When hexagonal zinc telluride in P6_3mc, No. 186 is calculated with PET-MAD-S 1.6 (machine-learned potential), the energy difference ΔE with respect to the zincblende phase is 7.39 meV atom⁻¹. When B1 beryllium selenide is calculated with MACE-MPA-0 (machine-learned potential), the energy difference ΔE with respect to the zincblende phase is 498.1 meV atom⁻¹. When CdO in P63/mmc is calculated with PBE+D3(BJ), the energy difference ΔE with respect to the zincblende phase is 278.1 meV atom⁻¹. When wurtzite CdS in P63mc is calculated with PBEsol (remark: doubtful: it includes the strain energy of another functional's geometry), the energy difference ΔE with respect to the zincblende phase is 0.17 meV atom⁻¹. We ran PBE+D3(BJ) on tetragonal copper(I) iodide and found that its energy difference ΔE with respect to the zincblende phase is 0.14 meV atom⁻¹. We ran AM05 on cubic magnesium telluride in Fm-3m, No. 225 (initially in the B1 phase) and found that its energy difference ΔE with respect to the zincblende phase is 20.78 meV atom⁻¹. We ran PET-OMAD-S (machine-learned potential) on orthorhombic aluminum antimonide in Immm, No. 71 and found that its energy difference ΔE with respect to the zincblende phase is 168.1 meV atom⁻¹. We ran PBE+D3 on rock-salt gallium phosphide in Fm-3m, No. 225 (remark: doubtful: it includes the strain energy of another functional's geometry) and found that its energy difference ΔE with respect to the zincblende phase is 387.3 meV atom⁻¹. When wurtzite zinc selenide in P6_3mc, No. 186 is calculated with PBE+D4, the energy difference ΔE with respect to the zincblende phase is 5.09 meV atom⁻¹. When layered hexagonal AlN in P63/mmc is calculated with PBEsol, the energy difference ΔE with respect to the zincblende phase is 69.23 meV atom⁻¹. When B1 beryllium sulfide is calculated with PBEsol, the energy difference ΔE with respect to the zincblende phase is 490.9 meV atom⁻¹. When B1 indium nitride (initially in the B1 phase) is calculated with LDA, the energy difference ΔE with respect to the zincblende phase is 129.8 meV atom⁻¹.